Computed values

Rh2B, (001) film, about 8 Å thick, with Ru for the outermost Rh by r²SCAN → electronic DOS in a window of about ±0.2 eV centered on the Fermi energy 1.115 states/eV per atom
tetragonal RuTi$_2$ (I4/mmm), (100) slab, 6.1-Å-thick slab by r²SCAN+rVV10 → electronic DOS in a window of about ±0.2 eV centered on the Fermi energy 1.152 states/eV per atom
SrMg2InSn (I4mm) by r²SCAN+SOC → electronic DOS in a window of about ±0.2 eV centered on the Fermi energy 0.232 states/eV per atom
hexagonal AuYSi (P6$_3$mc), (11$\bar{2}$0) slab, 8.5-Å-thick slab by r²SCAN (remark: doubtful) → electronic DOS in a window of about ±0.2 eV centered on the Fermi energy 0.244 states/eV per atom